Computed values

We ran HSE06 on the titanium interstitial in zinc-blende indium phosphide (remark: a lower state may be missing; a charge may not be stable; a further charge may be stable; this method missed its lab check) and found that its max. stable charge state q is 4 e. When CHCHCCHCHC* → CCHCHC* + C$_{2}$H$_{2}$* on W(110) is calculated with r2SCAN+rVV10//rev-vdW-DF2 (remark: not checked against measurements), the reaction energy at infinite separation of the adsorbed species is -1.41 eV. We ran r2SCAN+rVV10 on a top Ca atom (originally bonded to 7 F) carrying 2 Cl (the surface has 2 F fewer) on CaF$_{2}$(111) surface (1.52 nm² cell) and found that its atomic charge of Ca from Bader analysis is 1.66 e, its combined Bader charge of the ligands is -1.62 e, its displacement of the Ca atom away from the surface is 0.03 Å, its smallest bond length linking the calcium atom to the surface is 2.29 Å and its number of surface atoms still bonded to the Ca atom is 5. We ran HSE06 on the aluminum-nitrogen pair (Al$_\text{Si}$–N$_\text{Si}$) in diamond cubic silicon (in its lowest form at each charge) and found that its change in defect formation energy at -1.5% volumetric strain under hydrostatic deformation, charge state 0 is -213 meV, its change in defect formation energy at +1.5% volumetric strain under hydrostatic deformation, charge state 0 is 202 meV, its E$_{f}$(ε) − E$_{f}$(0) for charge state q = 0, biaxial strain ε = -2% in the (001) plane, most favorable orientation is -376 meV, its E$_{f}$(ε) − E$_{f}$(0) for charge state q = 0, biaxial strain ε = +2% in the (001) plane, most favorable orientation is 322 meV, its E$_{form}$(ε = -1%) − E$_{form}$(ε = 0), uniaxial σ ∥ [110], q = 0, lowest-energy orientation is -88 meV and its E$_{form}$(ε = +1%) − E$_{form}$(ε = 0), uniaxial σ ∥ [110], q = 0, lowest-energy orientation is 75 meV. When a free-standing 0.57 nm diameter [100] nanowire of tetragonal tungsten disilicide [I4/mmm] (6 atoms per repeat, as W2Si4) is calculated with r²SCAN, the fractional coordination loss 1 − ⟨Z⟩/Z$_{bulk}$ of the ideal cut (neighbors within 3.13 Å) is 47 % and the ratio of undercoordinated to total atoms N$_{uc}$/N$_{tot}$ for the ideal bulk truncation is 100 %. We ran PBEsol on Mg-Zr co-doped wurtzite AlN with 16.7% Mg and 16.7% Zr on the cation sites ((0001) film at -1% biaxial strain, one quasi-random Al32Mg8Zr8N48 cell) (remark: not checked against measurements) and found that its a-axis lattice parameter is 3.218 Å and its c-axis length is 5.089 Å. We ran DD-PBE0 on O_i defect in amorphous In-Ga oxide, cation ratio In:Ga = 1:1 (at a site where it rests at charge 0 as a peroxide ion, with O bonded to Ga at 2.00 Å, In at 2.16 Å, and O bonded to In at 2.22 Å, In at 2.34 Å, In at 2.53 Å) (remark: a learned potential made the glass; not checked against measurements, and a related check on crystals missed; a single hole may be bound too weakly; one site in one model) and found that its effective electron correlation energy (U) is -0.84 eV. We ran PBEsol ΔSCF on r2SCAN+rVV10 geometries on a C atom (bonded to H, 2 C and Pt) of intact adsorbed Pt(MeCp)Me3 on bare, unpassivated (100) TiN (coverage 0.86 per nm²) (remark: not checked against measurements; partly dissociated, with a bond stretched by over 18%) and found that its core-level C 1s binding-energy shift (relative to C bonded to H, 2 C and Pt in gaseous Pt(MeCp)Me3, 1.41, 1.43 and 2.33 Å from its heavy neighbours, after adding the adsorbate-free surface's work function) is -2.99 eV. We ran HSE06 at r2SCAN's lattice on the chlorine-phosphorus pair (Cl$_\text{C}$–P$_\text{C}$) in 4H-silicon carbide (4H polytype, charge -1, C1 symmetry, local vibrational mode: the 2nd highest of 2, in a phonon gap) (remark: its lab check passed, but had no case like this) and found that its harmonic frequency is 648 cm⁻¹. When SiMe2(NMe2)2 adsorbed on diamond(100)-(2×1), with one H on each dimer atom (coverage 0.99 per nm², intact) is calculated with r2SCAN+rVV10, the sum of the net atomic Bader charges over the adsorbate is -0.01 e and the ΔE$_{vac}$ on adsorption is -0.13 eV. When the reaction N2H4* + I* → NH2NH* + HI* on Mo(111) is calculated with r2SCAN+rVV10//rev-vdW-DF2 (remark: not checked against measurements), the reaction energy at infinite separation of the adsorbed species is 1.39 eV. We ran PBEsol on r2SCAN+rVV10 geometries on O in place of N at the 180° domain wall on (10-10) in wurtzite GaN (the zigzag inversion boundary IDB*, charge +1, one defect per 99 Å² of wall) (remark: not checked against measurements; uncorrected for its images' field, which can attract the wall) and found that its defect–domain-wall binding energy (positive = attractive) is 0.189 eV and its absolute energy difference between the two domains is 0.000 eV.